## gaseous PbCl3
PBE0-D3(BJ) results
electric dipole moment: 2.45 D
orbital energy of the HOMO: -8.20 eV
theoretical ΔE_HOMO-LUMO: 2.27 eV
ZPE correction to the electronic energy: 6.7 kJ/mol
S°_298: 360 J/(mol K)
strongest infrared absorption peak, harmonic wavenumber: 303 cm^-1

## gaseous RhH(C2H4)2(acac)Cl, acac: acetylacetonate
ωB97X-D3(BJ) results
dipole moment μ: 5.26 D

## free pair of neutral hydrogen and mercury atoms, μ < 0 if Hg is δ−, lowest-energy electronic solution found
scalar-relativistic r²SCAN results
dipole moment with the atoms 1.3 Å apart: -0.54 D
dipole moment with the atoms 1.4 Å apart: -0.36 D
dipole moment with the atoms 1.5 Å apart: -0.18 D
dipole moment with the atoms 1.6 Å apart: 0.00 D

## gaseous HfCl3(NH2)
PBE0-D3(BJ) results
electric dipole moment: 2.62 D
orbital energy of the HOMO: -8.35 eV
theoretical ΔE_HOMO-LUMO: 6.73 eV
ZPE correction to the electronic energy: 72.9 kJ/mol
S°_298: 402 J/(mol K)
strongest infrared absorption peak, harmonic wavenumber: 475 cm^-1

## an isolated pair of neutral Ti and Zr atoms, lowest electronic state found, positive if the Zr end is positive
scalar-relativistic r²SCAN results
dipole moment with the atoms 1.2 Å apart: 0.14 D
dipole moment with the atoms 1.3 Å apart: -0.16 D
dipole moment with the atoms 1.4 Å apart: -0.34 D
dipole moment with the atoms 1.5 Å apart: -0.39 D
dipole moment with the atoms 1.6 Å apart: -0.33 D
dipole moment with the atoms 1.8 Å apart: 0.03 D

## gaseous SiH3(CH2SiMe3), name: (trimethylsilylmethyl)silane
ωB97M-V without VV10//ωB97X-D3(BJ) results
μ: 1.01 D

## gaseous WCl5
ωB97X-D3(BJ) results
dipole moment μ: 0.77 D

## gaseous Li2(hmds)2(C4H10O)2 (C4H10O has SMILES CCOCC), from the crystal with space group P-4n2, 2 formula units per primitive cell
rev-vdW-DF2 results
dipole moment μ: 0.00 D
average Li–O bond length: 1.927 angstrom
mean bridged Li-Li distance: 2.407 Å
average Li–N bond length: 2.018 angstrom

## free pair of neutral niobium and lutetium atoms, μ < 0 if Lu is δ−, lowest-energy electronic solution found
scalar-relativistic r²SCAN results
dipole moment with the atoms 0.8 Å apart: -1.10 D
dipole moment with the atoms 0.9 Å apart: 0.12 D
dipole moment with the atoms 1 Å apart: -0.27 D
dipole moment with the atoms 1.1 Å apart: -0.40 D
dipole moment with the atoms 1.2 Å apart: -0.32 D
dipole moment with the atoms 1.3 Å apart: -0.25 D

## free pair of neutral zinc and lutetium atoms, μ < 0 if Lu is δ−, lowest-energy electronic solution found
scalar-relativistic r²SCAN results
dipole moment with the atoms 0.8 Å apart: 4.42 D
dipole moment with the atoms 0.9 Å apart: 4.49 D
dipole moment with the atoms 1 Å apart: 4.74 D
dipole moment with the atoms 1.1 Å apart: 5.00 D
dipole moment with the atoms 1.2 Å apart: 2.53 D
dipole moment with the atoms 1.3 Å apart: 2.62 D

## gaseous AlCl3(NCMe), name: (acetonitrile)trichloroaluminium
ωB97M-V without VV10//ωB97X-D3(BJ) results
μ: 9.93 D

## gaseous [GaMe2(OtBu)]2
PBE0-D3(BJ) results
electric dipole moment: 0.04 D
orbital energy of the HOMO: -6.77 eV
theoretical ΔE_HOMO-LUMO: 6.44 eV
ZPE correction to the electronic energy: 1043.7 kJ/mol
S°_298: 693 J/(mol K)
strongest infrared absorption peak, harmonic wavenumber: 1223 cm^-1

## gaseous Ca(allyl)2, name: bis(allyl)calcium
ωB97M-V without VV10//ωB97X-D3(BJ) results
μ: 0.81 D

## gaseous Pt(HCOO)(CH3)2Cp
ωB97X-D3(BJ) results
dipole moment μ: 4.18 D

## gaseous W(C4H6)3 (C4H6 has SMILES C=CC=C), from the crystal with space group P63/m, 2 formula units per primitive cell, hypothetical packing copied from the Mo analogue, an ordered model of a disordered crystal
rev-vdW-DF2 results
dipole moment μ: 0.03 D
lowest vibrational frequency in the harmonic approximation: 115 cm^-1
average W–C bond length: 2.306 angstrom

## free pair of neutral manganese and lutetium atoms, μ < 0 if Lu is δ−, lowest-energy electronic solution found
scalar-relativistic r²SCAN results
dipole moment with the atoms 2.2 Å apart: 1.17 D

## gaseous WOCl4(PMe3)
PBE0-D3(BJ) results
electric dipole moment: 6.39 D
orbital energy of the HOMO: -7.85 eV
theoretical ΔE_HOMO-LUMO: 3.71 eV
ZPE correction to the electronic energy: 325.1 kJ/mol
S°_298: 536 J/(mol K)
strongest infrared absorption peak, harmonic wavenumber: 1030 cm^-1

## gaseous Ge(vinyl)2, name: divinylgermanium
ωB97M-V without VV10//ωB97X-D3(BJ) results
μ: 0.79 D

## gaseous ScHBr2
ωB97X-D3(BJ) results
dipole moment μ: 0.44 D

## gaseous TeCl4, name: tellurium tetrachloride
ωB97M-V without VV10//ωB97X-D3(BJ) results
μ: 0.84 D

## free pair of neutral neon and copper atoms, μ < 0 if Cu is δ−, lowest-energy electronic solution found
scalar-relativistic r²SCAN results
dipole moment with the atoms 1 Å apart: -4.41 D
dipole moment with the atoms 1.1 Å apart: -4.03 D
dipole moment with the atoms 1.2 Å apart: -3.70 D
dipole moment with the atoms 1.3 Å apart: -3.41 D
dipole moment with the atoms 1.4 Å apart: -3.15 D
dipole moment with the atoms 1.5 Å apart: -2.90 D

## gaseous NHtBu, name: tert-butylaminyl radical
ωB97M-V without VV10//ωB97X-D3(BJ) results
μ: 1.94 D

## gaseous TeMeCl, name: chloro(methyl)tellurium
ωB97M-V without VV10//ωB97X-D3(BJ) results
μ: 2.45 D

## gaseous RhH(hfac)(NH2)(CO), hfac: hexafluoroacetylacetonate
ωB97X-D3(BJ) results
dipole moment μ: 1.84 D

## gaseous Ga(OH)2
PBE0-D3(BJ) results
electric dipole moment: 2.90 D
orbital energy of the HOMO: -6.47 eV
theoretical ΔE_HOMO-LUMO: 3.18 eV
ZPE correction to the electronic energy: 69.0 kJ/mol
S°_298: 292 J/(mol K)
strongest infrared absorption peak, harmonic wavenumber: 670 cm^-1

## gaseous Co(CH2CHCH2)(SiH3)2(CO)2
ωB97X-D3(BJ) results
dipole moment μ: 2.97 D

## gaseous [AlCl2(SMe)]2
PBE0-D3(BJ) results
electric dipole moment: 0.69 D
orbital energy of the HOMO: -8.49 eV
theoretical ΔE_HOMO-LUMO: 7.03 eV
ZPE correction to the electronic energy: 230.5 kJ/mol
S°_298: 549 J/(mol K)
strongest infrared absorption peak, harmonic wavenumber: 478 cm^-1

## gaseous Co(SiH2Cl)CpCl(CO)
ωB97X-D3(BJ) results
dipole moment μ: 4.53 D

## an isolated pair of neutral Ni and Xe atoms, lowest electronic state found, positive if the Xe end is positive
scalar-relativistic r²SCAN results
dipole moment with the atoms 1.3 Å apart: -1.26 D
dipole moment with the atoms 1.4 Å apart: -1.42 D
dipole moment with the atoms 1.5 Å apart: -1.40 D
dipole moment with the atoms 1.6 Å apart: -1.28 D
dipole moment with the atoms 1.8 Å apart: -0.81 D
dipole moment with the atoms 2 Å apart: -0.20 D

## free pair of neutral vanadium and strontium atoms, μ < 0 if Sr is δ−, lowest-energy electronic solution found
scalar-relativistic r²SCAN results
dipole moment with the atoms 0.25 Å apart: 0.95 D
dipole moment with the atoms 0.3 Å apart: 1.64 D
dipole moment with the atoms 0.35 Å apart: 1.74 D
dipole moment with the atoms 0.4 Å apart: 1.69 D
dipole moment with the atoms 0.45 Å apart: 0.53 D
dipole moment with the atoms 0.5 Å apart: -1.11 D

## an isolated pair of neutral Cl and Rb atoms, lowest electronic state found, positive if the Rb end is positive
scalar-relativistic r²SCAN results
dipole moment with the atoms 0.2 Å apart: 0.25 D
dipole moment with the atoms 0.25 Å apart: -1.43 D
dipole moment with the atoms 0.3 Å apart: -2.10 D
dipole moment with the atoms 0.35 Å apart: -2.03 D
dipole moment with the atoms 0.4 Å apart: -1.83 D
dipole moment with the atoms 0.45 Å apart: -1.82 D

## gaseous W(NH2NH)Cl4
ωB97X-D3(BJ) results
dipole moment μ: 4.93 D